{"formula": "V2MoB4(100) surface", "sg": "Immm, #71", "case": "thickness t = 6.0 Å", "xc": "r2SCAN+SOC", "density of states within about 0.2 eV of the Fermi energy [states/eV per atom]": 0.491}
{"formula": "La3PdSn3Ge2(10-10) surface", "sg": "P-62m, #189", "case": "thickness t = 13.2 Å", "xc": "DFT (PBEsol)", "remark": "doubtful: the cells may differ in a second way, such as a distortion that only some of them made, so their differences needn't come from the stated change", "density of states within about 0.2 eV of the Fermi energy [states/eV per atom]": 0.508}
{"formula": "HfTi3Pd2", "sg": "P4mm", "case": "(110) surface, 4.4 Å film", "xc": "DFT (PBEsol)", "density of states within about 0.2 eV of the Fermi energy [states/eV per atom]": 1.387}
{"formula": "YZr2N3(10-10) surface", "sg": "P-3m1, #164", "case": "thickness t = 14.2 Å", "xc": "BEEF-vdW", "density of states within about 0.2 eV of the Fermi energy [states/eV per atom]": 0.362}
{"formula": "La3N2S(11-20) surface", "sg": "P-3m1, #164", "case": "thickness t = 9.5 Å", "xc": "DFT (PBEsol)", "density of states within about 0.2 eV of the Fermi energy [states/eV per atom]": 0.319}
{"formula": "MgCu2Zn4", "sg": "I4/mmm, #139", "xc": "HSE06 hybrid DFT", "density of states within about 0.2 eV of the Fermi energy [states/eV per atom]": 0.264}
{"formula": "V2MoAu", "sg": "P4/nmm, #129", "xc": "r2SCAN meta-GGA", "density of states within about 0.2 eV of the Fermi energy [states/eV per atom]": 0.743}
{"formula": "Fe2Co4CGe2(101) surface", "sg": "I4/mmm, #139", "case": "thickness t = 8.3 Å", "xc": "DFT (PBEsol)", "density of states within about 0.2 eV of the Fermi energy [states/eV per atom]": 1.094, "spin polarisation near the Fermi level [%]": -29.97, "maximum local spin moment [Bohr magnetons]": 2.147}
{"formula": "Sc2Co2Si", "sg": "Immm", "xc": "HISS", "density of states within about 0.2 eV of the Fermi energy [states/eV per atom]": 0.550}
{"formula": "SrZn2GeSi", "sg": "I4mm", "case": "(100) surface, 6.5 Å film", "xc": "r2SCAN+SOC", "remark": "doubtful", "density of states within about 0.2 eV of the Fermi energy [states/eV per atom]": 0.416}
{"formula": "ScPtAg", "sg": "P4/nmm, #129", "xc": "HSE06 hybrid DFT", "density of states within about 0.2 eV of the Fermi energy [states/eV per atom]": 0.475}
{"formula": "Rh3Zn2Al(010) surface", "sg": "Cmmm, #65", "case": "thickness t = 12.6 Å", "xc": "r2SCAN meta-GGA", "density of states within about 0.2 eV of the Fermi energy [states/eV per atom]": 0.401}